{"compound": "Hf-on-Al substitutional defect near the amorphous HfO₂/amorphous Al₂O₃ heterointerface", "system": "at a depth of 1.1 Å in amorphous Al₂O₃ from interface 1, 5-fold coordinated by O", "method": "hybrid DFT (HSE06)", "remark": "one site in one model; shallow levels aren't counted", "stable defect charge at EF − EV = 0, with EV that of a-HfO₂ [e]": 1, "stable charge state at the CBM of amorphous HfO₂ [e]": -1}
{"compound": "interstitial hydrogen near the interface between amorphous HfO₂ and the underlying amorphous SiO₂", "system": "4.0 Å from interface 1 in a-HfO₂, bonded to 1 O for q = +2 and to 3 Hf for q = -1", "method": "hybrid DFT (HSE06)", "remark": "one site in one model; shallow levels aren't counted; its depth differs with its charge", "stable defect charge at EF − EV = 0, with EV that of a-HfO₂ [e]": 2, "stable charge state at the CBM of amorphous HfO₂ [e]": -1}